First-principles data

With HSE, we obtain for Pd at the Si position (Pd_Si) in zinc-blende Si0.5Ge0.5 (F-43m) (an ordered alloy, charge -1, spin 1/2, about C1 symmetry, nucleus: Pd with 4 Ge at 2.39 to 2.42 Å, part of the defect and with the most spin) (remark: transition-metal guests' couplings missed their lab check; not the lowest state that a search found; the ground state is unsure; sensitive to the k-mesh; the orbital term is left out, and may be large) an anisotropic hyperfine parameter b for ¹⁰⁵Pd (A∥ = a + 2b) of -20.9 MHz.
Calculations on Pd on Zr's site in monoclinic ZrO2 (P21/c) (charge +2, spin 1, about C1 symmetry, nucleus: Pd with 6 O at 1.94 to 2.10 Å, part of the defect, 1.99 Å from the atom with the most spin) with DD-PBE0 on HSE06 geometries (remark: transition-metal guests' couplings missed their lab check; a lower, rearranged state exists; the orbital term is left out, and may be large) yield an anisotropic hyperfine parameter b for ¹⁰⁵Pd (A∥ = a + 2b) of 2.46 MHz.